OH-terminated amorphous HfO$_{2}$ (6.7 OH nm⁻²), inhibitor layer of isopropanol (bound by iPrOH + OH* → C3H7O* + H2O), cell footprint 1.19 nm²; rev-vdW-DF2//r2SCAN+rVV10 (remark: r2SCAN+rVV10 missed its lab check on layers' densities and losses; one patch of a glass that a learned potential made); ΔE$_{rxn}$ per added molecule, 0 → 0.8 nm⁻² -0.16 eV; ΔE$_{rxn}$ per added molecule, 0.8 → 1.7 nm⁻² -0.22 eV; ΔE$_{rxn}$ per added molecule, 1.7 → 2.5 nm⁻² -0.18 eV; ΔE$_{rxn}$ per added molecule, 2.5 → 3.3 nm⁻² 0.13 eV; ΔE$_{rxn}$ per added molecule, 3.3 → 4.2 nm⁻² -0.05 eV
MoCl$_{5}$* → MoCl$_{4}$* + Cl* on Mo(110) with 5.3 × 10¹⁴ Cl atoms/cm² present beforehand, 1.12 nm² of surface per periodic cell; RPBE//rev-vdW-DF2 (remark: the layer rearranges into a higher form than its reference, and a lower one may exist; the barrier may be too low, as DFT didn't follow the whole path); E$_{TS}$ relative to the gas-phase reactant -1.51 eV
CH$_{3}$NCH* on Si-terminated TiSi(210) (cell axes b < c < a); optB88-vdW//rev-vdW-DF2 (remark: the same calculation in rev-vdW-DF2 missed its lab check); E$_{form}$ (ref. CH$_{4}$(g), NH$_{3}$(g), H$_{2}$(g)) 1.82 eV
ZnGaInO$_{4}$ [P2/m, no. 10], F at the O position complexed with a F interstitial, Ga and Zn ordered in rows, charge +2, spin 1, on the O site with 2 Ga and 2 Zn at a mean 1.99 Å, about C1 symmetry, nucleus: Zn with 5 O at 1.96 to 2.13 Å, 5.05 Å from the atom with the most spin; HSE (remark: the defect's images may have set the spin's place); eQV_zz/h (⁶⁷Zn) -12.1 MHz; asymmetry of the EFG tensor 0.18; Voronoi atomic spin population ρ 0.000 electrons; s-orbital spin population in the atom's PAW sphere -0.007 electrons; net p-electron spin within the atom's projector augmented-wave sphere -0.007 electrons; d-orbital spin population in the atom's PAW sphere 0.013 electrons